Q: What does transition-state theory with Eckart tunneling on PW6B95-D3(BJ)//ωB97X-D3(BJ) give for the gas-phase protolysis CoCp2 + HCOOH → Co(HCOO)Cp + CpH (remark: the same calculation in ωB97M-V missed its lab check on rates; part of the path wasn't followed, so the barrier may be higher; needs a change of spin, so may be far slower)?
A: The log10 of the rate constant in cm³ molecule⁻¹ s⁻¹ (100 °C, quartet path, high-pressure limit) is -21.5, the log10 of the rate constant in cm³ molecule⁻¹ s⁻¹ (200 °C, quartet path, high-pressure limit) is -19.8, the log10 of the rate constant in cm³ molecule⁻¹ s⁻¹ (300 °C, quartet path, high-pressure limit) is -18.6 and the log10 of the rate constant in cm³ molecule⁻¹ s⁻¹ (400 °C, quartet path, high-pressure limit) is -17.7.

Q: What does DFT-HSE06 give for Cl on O's site in amorphous In-Ga-Zn oxide (In:Ga:Zn = 2:1:2) (at an O site originally bonded to Ga at 1.80 Å, Zn at 1.96 Å, In at 2.10 Å) (remark: a learned potential made the glass; not checked against measurements; one site in one model)?
A: The reaction energy of filling the O vacancy (negative if favourable) (from ½Cl2, charge 0 when empty and +1 when filled, Fermi level at the conduction band minimum) is -1.29 eV and the reaction energy of filling the O vacancy (negative if favourable) (from ½Cl2, charge +2 when empty and +1 when filled, Fermi level at the conduction band minimum) is -1.76 eV.

Task: estimate the DFT-r2SCAN result for Pca2₁ Hf₀.₅Zr₀.₅O₂ with 9.38% Pb on cation sites, compensated by vacancies on 4.69% of O sites (stress-free, one Zr₁₅Hf₁₄Pb₃O₆₁ SQS, most favourable unconstrained ferroelectric reversal path identified in a cell of 32 f.u.) (remark: not checked against measurements).
Answer: switching barrier 46.2 meV per formula unit

Q: What does DFT-r2SCAN give for an In atom (bonded to 5 O at 2.06 to 2.17 Å) in amorphous In-Ga-Zn oxide (In:Ga:Zn = 1:1:2) (defect-free, quenched sample 2) (remark: such values missed their lab check, which had only other elements; a learned potential made the glass; the sign means little, as η is near 1)?
A: The quadrupole coupling C_Q of ¹¹⁵In is 132 MHz and the field-gradient asymmetry η is 0.92.

Task: estimate the ωB97M-V//ωB97X-D3(BJ) result for the gas-phase atomization of TeCl to Te + Cl (remark: not checked against measurements).
Answer: bond dissociation energy at 0 K 2.66 eV

Task: estimate the r2SCAN+rVV10 result for rock salt GaN with Ca on 25% of the cation sites and Hf on 25% of the cation sites (stress-free, one quasi-random Ga24Ca12Hf12N48 cell).
Answer: effective coordination number of Ga 4.2, mean bond length of Ga 2.046 Å, effective coordination number of Hf 5.7, mean bond length of Hf 2.197 Å, effective coordination number of Ca 5.7 and mean bond length of Ca 2.418 Å

Task: estimate the r2SCAN+rVV10 result for C₂H₅ adsorbate on a hydroxylated α-Al₂O₃(0001) surface with a bridging OH coverage of 15.3 per nm² (0.73 intact molecules per nm²).
Answer: deformation energy of the surface 0.01 eV, deformation energy of the adsorbate 0.00 eV, interaction energy of the deformed adsorbate and surface -0.31 eV and nonlocal dispersion term of the adsorption energy -0.15 eV

Q: What does r2SCAN+rVV10 give for MoO2Br2 adsorbed on a full inhibitor layer of acetylacetone (enol) (bound by Hacac + NH2* → C5H7O2* + NH3; 3.4 per nm²), less one molecule per cell, on amorphous Si₃N₄ surface with 4.3 NH₂ nm⁻² and 4.3 NH nm⁻² (1.16 nm² of surface per supercell) (remark: not checked against measurements; one patch of a glass that a learned potential made; the slab has a lower form)?
A: The molecular adsorption energy (negative if bound) is -1.01 eV.